MS-PBEl run on Cs2ZnF5 (space group P4/mmm), +1% biaxial strain in the (001) plane finished: V/N = 23.5 A^3/atom
DFT (PBEsol) run on MgRh₂Si (space group Fm3̄m) finished: V/N = 13.1 A^3/atom